DFT results

1. MnFe3Pd3Ni (Pmm2), +0.8% biaxial strain in the (001) plane: DFT-r2SCAN longest distance from Ni to its first shell of neighbours 2.745 Å, strain normal to the (001) plane -0.590 %
2. Ca4Ni4Al (C2/m), -0.75% biaxial strain in the (010) plane: DFT-r2SCAN longest distance from Ni to its first shell of neighbours 2.594 Å, strain normal to the (010) plane 0.494 %
3. Fe2PtNi5 (Cmmm), +0.5% biaxial strain in the (001) plane: DFT-PBEsol longest distance from Ni to its first shell of neighbours 2.635 Å, strain normal to the (001) plane -0.600 %
4. MoW5Ir4Ni2 (Cm), -2.4% biaxial strain in the (001) plane: DFT-r2SCAN longest distance from Ni to its first shell of neighbours 2.824 Å, strain normal to the (001) plane 2.623 %
5. W2Ru3Ni (Cm), -2.4% biaxial strain in the (100) plane: DFT-r2SCAN longest distance from Ni to its first shell of neighbours 3.115 Å, strain normal to the (100) plane 3.270 %
6. Ni10SnSiSe4 (Cmmm), -1.6% uniaxial strain along [001]: r2SCAN+rVV10 longest distance from Ni to its first shell of neighbours 2.667 Å, mean transverse strain 0.511 %
7. La2LuNiAl3Ge2 (Amm2), +2% uniaxial strain along [010]: DFT-r2SCAN longest distance from Ni to its first shell of neighbours 3.019 Å, mean transverse strain -0.614 %
8. Ni2Se (Cmcm), +2% uniaxial strain along [001]: r2SCAN+rVV10 longest distance from Ni to its first shell of neighbours 2.536 Å, mean transverse strain -0.617 %